Q: What does r2SCAN meta-GGA give for an O atom (bonded to 2 In and 1 Ga; 2.48 Å from the defect) at interstitial H (charge +1; as a hydroxyl; nearest metals Ga at 2.4 Å, In at 2.6 Å, Ga at 2.9 Å, In at 2.9 Å and In at 3.1 Å) in a-In-Ga-O (cation ratio In:Ga = 2:1) (remark: such values missed their lab check; a learned potential made the glass)?
A: The ¹⁷O QCC (C_Q) is 5.40 MHz and the quadrupolar asymmetry is 0.18.

Q: What does HSE06 on r²SCAN geometries give for an O atom (neighbours Ga at 1.88 Å (which has 4 O), Ga at 1.90 Å (4 O), Ga at 1.91 Å (4 O); 2.08 Å from the defect) at an O vacancy (charge +2; the missing O was bonded to 3 Ga; nearest metals Ga at 2.0 Å, Ga at 2.1 Å, Ga at 2.2 Å, In at 3.2 Å and Ga at 3.7 Å) in amorphous In-Ga oxide (In:Ga = 1:2) (remark: such values missed their lab check; a learned potential made the glass; includes a lasting rearrangement of the glass)?
A: The ¹⁷O QCC (C_Q) is 7.06 MHz and the quadrupolar asymmetry is 0.25.

Task: estimate the r2SCAN meta-GGA result for an O atom (bonded to 1 Ga and 3 Zn; 2.99 Å from the defect) at an O vacancy holding two H (charge +2; as one H on metal and a hydroxyl; the missing O was bonded to 1 Ga and 3 Zn; nearest metals Zn at 1.7 Å, Zn at 2.0 Å, Zn at 2.9 Å, Ga at 3.0 Å and Zn at 3.1 Å) in a-Ga-Zn-O (cation ratio Ga:Zn = 1:2) (remark: such values missed their lab check; a learned potential made the glass; includes a lasting rearrangement of the glass; the sign means little, as η is near 1).
Answer: ¹⁷O QCC (C_Q) 3.51 MHz and quadrupolar asymmetry 0.99